With r2SCAN, we obtain for the (100) surface of Mg7Ta16AsO48 [Fmmm] a surface energy of 1.2 J/m2.